| Compound | Method | Nearest-neighbor distance from adsorbate Ir to surface Ir [angstrom] | Shortest interfacial F–Ir bond, adsorbate F to surface Ir [angstrom] | max. Ir-F bond length (adsorbate) [angstrom] |
|---|---|---|---|---|
| IrF4 adsorbed on Ir(111) | rev-vdW-DF2 | 2.62 | 2.21 | 2.01 |